Computed values

Formula, Symmetry, System, Method, Remark, Result
"GaAs(110) with OH on every surface Ga and H on every surface As, one per atom", -, "reaction O-H* + SiH3(NiPr2) → O-SiH3* + HNiPr2 (first ligand exchange), 1.35 nm² slab cell", transition-state theory on ωB97M-V//r2SCAN+rVV10, r2SCAN+rVV10 missed its lab check on barriers, "log10 of the rate constant of crossing the barrier in s⁻¹ (from the adsorbed state, 100 °C) 2.5; log10 of the rate constant of crossing the barrier in s⁻¹ (from the adsorbed state, 200 °C) 4.6; log10 of the rate constant of crossing the barrier in s⁻¹ (from the adsorbed state, 300 °C) 6.0; log10 of the rate constant of crossing the barrier in s⁻¹ (from the adsorbed state, 400 °C) 7.0"
hexagonal La2O3, P-3m1, Fe on La's site, HSE06, less sure for a partly filled d or f shell; r2SCAN misplaces the host's 4f levels; the host's gap may be too narrow; this method missed its lab check, transition level above valence band (-1/-2) 4.40 eV; transition level below conduction band (-1/-2) 0.84 eV
"aniline adsorbed on Si(111), with one OH on each top Si atom", -, "coverage 0.87 per nm², intact", r2SCAN+rVV10, an idealized termination, net Bader charge on the adsorbate 0.08 e; vacuum level shift on adsorption -0.25 eV
HfSiO4, I41/amd, "B on Si's site next to Ti on Hf's site, charge 0, spin 1/2, about Cs symmetry, nucleus: Ti with 8 O at 1.98 to 2.28 Å, part of the defect, 2.03 Å from the atom with the most spin", r2SCAN on HSE06 geometries, "transition-metal guests' couplings missed their lab check; a lower, rearranged state exists; the orbital term is left out, and may be large; in a test radical the isotropic part was over 25% off the all-electron value", axial ⁴⁷Ti hyperfine coupling b (A∥ = a + 2b) 0.26 MHz
SiH3N(CH3)2 adsorbed on Si-terminated NbSi2(10-12) precovered with 16.3 F per nm², -, 1.53 nm² cell, rev-vdW-DF2, this method missed its lab check on clean surfaces; the surface itself rearranges; it may split as it lands; the layer has a lower arrangement that the search missed; may include a further rebuilding of the surface, adsorption energy (negative if bound) -0.53 eV
vapor-phase conversion of TaHCl4 and BH3 into TaH2Cl3 and BH2Cl by exchange of ligands, -, -, ωB97M-V//ωB97X-D3(BJ), not checked against measurements, reaction enthalpy at 298 K 42.8 kJ/mol; Gibbs energy of reaction at 100 °C and 1 bar 36.4 kJ/mol; Gibbs energy of reaction at 200 °C and 1 bar 34.7 kJ/mol; Gibbs energy of reaction at 300 °C and 1 bar 33.1 kJ/mol; Gibbs energy of reaction at 400 °C and 1 bar 31.5 kJ/mol
monoclinic zirconium dioxide, "P2_1/c, No. 14", "Pb(Zr) defect, total spin moment of 0 μB in the 0 charge state and 1 μB in the -1 charge state", HISS + one-dimensional multiphonon theory with HSE06 coupling, "one charge is never the lowest (negative U); such values missed their lab check badly, and real capture can be far faster", direct multiphonon capture cross-section at 300 K (electron capture at charge 0) 3.6e-16 cm²
an adlayer of C2H4 on Rh(100), -, 1.16 nm² cell, RPBE//rev-vdW-DF2, -, mean adsorption energy per adsorbate (negative if bound) (0.9 per nm²) -0.66 eV; mean adsorption energy per adsorbate (negative if bound) (1.7 per nm²) -0.63 eV; mean adsorption energy per adsorbate (negative if bound) (2.6 per nm²) -0.61 eV; mean adsorption energy per adsorbate (negative if bound) (3.4 per nm²) -0.59 eV; mean adsorption energy per adsorbate (negative if bound) (4.3 per nm²) -0.53 eV; mean adsorption energy per adsorbate (negative if bound) (5.2 per nm²) -0.39 eV